Simulation summary

TaPd5Zn4 (space group P4/mmm) by HSEsol -> electronic density of states near the Fermi level (within about 0.2 eV) 0.275 states/eV per atom
Sr3Ca4 (space group I4/mmm), (001) surface, 15.1 Å film by HSE -> electronic density of states near the Fermi level (within about 0.2 eV) 1.242 states/eV per atom
hexagonal Ti4GaC2S(11-20) surface (space group P-6m2), 4.7 Å slab by r2SCAN+D3(BJ)-ATM -> electronic density of states near the Fermi level (within about 0.2 eV) 0.626 states/eV per atom
monoclinic MnCoPt2Ni2(001) surface (space group P2/m), 6.3 Å slab by HISS -> electronic density of states near the Fermi level (within about 0.2 eV) 0.251 states/eV per atom, near-EF spin polarization -12.66 %, highest spin moment of any atom 4.057 Bohr magnetons
cubic UIr3(111) surface (space group Pm-3m), 6.9 Å slab by MVS -> electronic density of states near the Fermi level (within about 0.2 eV) 1.300 states/eV per atom
monoclinic Ag5Al6(001) surface (space group C2/m), 13.3 Å slab by r²SCAN (remark: doubtful) -> electronic density of states near the Fermi level (within about 0.2 eV) 0.379 states/eV per atom
SnTe (space group P63/mmc), (10-10) surface, 11.2 Å film by r²SCAN (remark: doubtful: this method may have relaxed the cell to another structure than the given one) -> electronic density of states near the Fermi level (within about 0.2 eV) 0.185 states/eV per atom
V8Ru (space group I4/mmm), (101) surface, 5.6 Å film by BLYP -> electronic density of states near the Fermi level (within about 0.2 eV) 1.422 states/eV per atom
tetragonal HoNi2Ge2 (space group I4/mmm) by MS-B86bl (remark: not the ground state) -> electronic density of states near the Fermi level (within about 0.2 eV) 1.111 states/eV per atom, near-EF spin polarization -42.17 %, highest spin moment of any atom 3.769 Bohr magnetons
Mn2Fe3Pd3Ni2 (space group P4mm), (110) surface, 7.6 Å film by HSE (remark: not the ground state) -> electronic density of states near the Fermi level (within about 0.2 eV) 0.277 states/eV per atom, near-EF spin polarization -4.69 %, highest spin moment of any atom 4.549 Bohr magnetons
tetragonal Fe5Al4Si(110) surface (space group P4/mmm), 4.0 Å slab by PBEsol+SOC (remark: doubtful) -> electronic density of states near the Fermi level (within about 0.2 eV) 0.987 states/eV per atom
tetragonal MnRh2Sb by r2SCAN+rVV10 -> electronic density of states near the Fermi level (within about 0.2 eV) 0.332 states/eV per atom, Fermi-surface average of vF 6.614 10⁵ m/s, near-EF spin polarization 8.99 %, highest spin moment of any atom 4.053 Bohr magnetons
tetragonal SrRhCoSi2(100) surface (space group I-4m2), 6.0 Å slab by HISS (remark: doubtful) -> electronic density of states near the Fermi level (within about 0.2 eV) 0.399 states/eV per atom
trigonal Zr2Pd4ZnAl (space group P-3m1) by DFT-LDA -> electronic density of states near the Fermi level (within about 0.2 eV) 0.642 states/eV per atom
YMnPdSi2, thin film exposing the (100) face, thickness ≈ 8 Å by SOGGA -> electronic density of states near the Fermi level (within about 0.2 eV) 0.836 states/eV per atom, near-EF spin polarization -15.47 %, highest spin moment of any atom 3.145 Bohr magnetons
tetragonal Au8Al(101) surface (space group I4/mmm), 14.4 Å slab by DFT-LDA -> electronic density of states near the Fermi level (within about 0.2 eV) 0.345 states/eV per atom